Task: estimate the HISS result for ordered Ga0.2Al0.8N (I-4, tetragonal).
Answer: elastic constant C33 323.1 GPa, elastic constant C44 200.5 GPa, Poisson's ratio (Hill average) 0.246, Vickers hardness (empirical estimate) 20.48 GPa, longitudinal speed of sound in a polycrystal 10.11 km/s and transverse speed of sound in a polycrystal 5.864 km/s

Q: What does PBE0 give for ZnMgRbBO3Br2 (R3, rhombohedral)?
A: The elastic constant C33 is 31.69 GPa, the elastic constant C44 is 6.66 GPa, the Poisson's ratio (Hill average) is 0.319, the longitudinal speed of sound in a polycrystal is 4.118 km/s, the transverse speed of sound in a polycrystal is 2.123 km/s and the elastic Debye temperature is 245.0 K.

Task: estimate the DFT (PBEsol) result for Ca2PBr (R-3m, rhombohedral) (at the lattice parameters of Ca2PI).
Answer: elastic constant C33 44.80 GPa, elastic constant C44 9.06 GPa, Poisson's ratio (Hill average) 0.251, longitudinal speed of sound in a polycrystal 4.084 km/s, transverse speed of sound in a polycrystal 2.354 km/s and elastic Debye temperature 254.4 K

Task: estimate the DFT (PBEsol) result for YPd2Ag4 (I4/mmm).
Answer: elastic constant C33 210.3 GPa, elastic constant C44 29.95 GPa, Poisson's ratio (Hill average) 0.370, longitudinal speed of sound in a polycrystal 4.191 km/s, transverse speed of sound in a polycrystal 1.902 km/s and elastic Debye temperature 244.7 K

Task: estimate the vdW-DF-cx result for NaAsSe2 (R-3m, rhombohedral).
Answer: elastic constant C33 59.67 GPa, elastic constant C44 25.83 GPa, Poisson's ratio (Hill average) 0.234, longitudinal speed of sound in a polycrystal 4.116 km/s, transverse speed of sound in a polycrystal 2.424 km/s and elastic Debye temperature 278.4 K

Task: estimate the hybrid DFT (HSE06) result for Sc2LaNSe2 (P-3m1, trigonal).
Answer: elastic constant C33 190.3 GPa, elastic constant C44 78.68 GPa, Poisson's ratio (Hill average) 0.270, longitudinal speed of sound in a polycrystal 5.518 km/s, transverse speed of sound in a polycrystal 3.095 km/s and elastic Debye temperature 385.1 K

Task: estimate the rVV10 result for Ti2ZrSSe5 (P3m1, trigonal).
Answer: elastic constant C33 44.31 GPa, elastic constant C44 12.27 GPa and Poisson's ratio (Hill average) 0.243

Q: What does DFT (PBEsol) give for Ru2SrSi2 (I4/mmm, tetragonal)?
A: The elastic constant C33 is 104.0 GPa, the elastic constant C44 is 65.81 GPa, the Drude plasma energy (mean over directions) is 2.993 eV, the Drude plasma energy (in the basal plane) is 3.132 eV, the Drude plasma energy (along c) is 2.692 eV and the resistivity times mean free path, ρλ (mean over directions) is 23.14 10⁻¹⁶ Ω m².

Q: What does DFT (PBEsol) give for Nb2TiB6 (R-3m, rhombohedral)?
A: The elastic constant C33 is 483.4 GPa, the elastic constant C44 is 259.7 GPa, the Poisson's ratio (Hill average) is 0.172, the longitudinal speed of sound in a polycrystal is 9.972 km/s, the transverse speed of sound in a polycrystal is 6.277 km/s and the elastic Debye temperature is 993.8 K.

Task: estimate the DFT (PBEsol) result for AgLuOSe (P4/nmm, tetragonal).
Answer: elastic constant C33 117.9 GPa, elastic constant C44 26.68 GPa, Poisson's ratio (Hill average) 0.312, longitudinal speed of sound in a polycrystal 3.938 km/s, transverse speed of sound in a polycrystal 2.059 km/s and elastic Debye temperature 265.9 K

Q: What does DFT (PBEsol) give for HfScCu (P4/nmm)?
A: The elastic constant C33 is 137.7 GPa, the elastic constant C44 is 52.49 GPa, the Drude plasma energy (mean over directions) is 3.818 eV, the Drude plasma energy (in the basal plane) is 4.243 eV, the resistivity times mean free path, ρλ (mean over directions) is 10.78 10⁻¹⁶ Ω m² and the resistivity times mean free path, ρλ (in the basal plane) is 8.773 10⁻¹⁶ Ω m².

Q: What does DFT (PBEsol) give for AuTi3N (P6_3/mmc, hexagonal)?
A: The elastic constant C33 is 317.5 GPa, the elastic constant C44 is 55.93 GPa, the Poisson's ratio (Hill average) is 0.302, the longitudinal speed of sound in a polycrystal is 5.661 km/s, the transverse speed of sound in a polycrystal is 3.013 km/s and the elastic Debye temperature is 418.7 K.

Q: What does DFT (PBEsol) give for CrReNi8 (P4/m)?
A: The elastic constant C33 is 362.3 GPa, the elastic constant C44 is 174.0 GPa, the Poisson's ratio (Hill average) is 0.299, the longitudinal speed of sound in a polycrystal is 6.241 km/s, the transverse speed of sound in a polycrystal is 3.339 km/s and the elastic Debye temperature is 503.0 K.

Q: What does DFT (r2SCAN) give for Cd2YSnN (P4/mmm)?
A: The elastic constant C33 is 190.9 GPa, the elastic constant C44 is 46.97 GPa, the Drude plasma energy (mean over directions) is 3.562 eV, the Drude plasma energy (in the basal plane) is 3.776 eV, the Drude plasma energy (along c) is 3.089 eV and the resistivity times mean free path, ρλ (mean over directions) is 30.06 10⁻¹⁶ Ω m².

Task: estimate the PBE0 result for Rb2Cs2OAt2 (I4/mmm, tetragonal).
Answer: elastic constant C33 16.70 GPa, elastic constant C44 1.74 GPa and Poisson's ratio (Hill average) 0.305

Q: What does DFT (PBEsol) give for Nb4Ru2Mo3 (P-3m1)?
A: The elastic constant C33 is 368.3 GPa, the elastic constant C44 is 113.6 GPa, the Poisson's ratio (Hill average) is 0.319, the longitudinal speed of sound in a polycrystal is 6.198 km/s, the transverse speed of sound in a polycrystal is 3.197 km/s and the elastic Debye temperature is 424.6 K.